Computed values

At the r²SCAN+rVV10 level, monoclinic La₄RhPtTe₂ (P2/m) shows a Pt 5d PDOS per atom integrated over occupied states of 8.9, a band center ε_5d − EF of occupied Pt states of -3.67 eV, a Te 5s PDOS per atom integrated over occupied states of 1.6, a band center ε_5s − EF of occupied Te states of -11.41 eV, a Te 5p PDOS per atom integrated over occupied states of 4.4 and a band center ε_5p − EF of occupied Te states of -3.08 eV.
According to r²SCAN+rVV10, orthorhombic TiSnS₃ (Pnma) has a first-order pressure coefficient of the electronic gap of -86.6 meV/GPa, a computed volume deformation potential of the band gap aV of 2.90 eV, a computed derivative of the smallest direct gap with respect to ln V of 2.79 eV and a bulk modulus of 33.5 GPa.
At the r2SCAN meta-GGA level, monoclinic Ba₄B₈TeO₁₉ (Cc) shows an average Bader volume per Ba atom of 23.4 Å^3, an average Bader volume per B atom of 1.3 Å^3, an average Bader volume per Te atom of 8.6 Å^3 and an average Bader volume per O atom of 13.3 Å^3.
According to r2SCAN meta-GGA, Ta4CuB (P4/mcc) has a spectral reflectance R(λ) at 450 nm of 51 %, a spectral reflectance R(λ) at 550 nm of 56 %, a spectral reflectance R(λ) at 633 nm of 60 % and a spectral reflectance R(λ) at 650 nm of 59 %.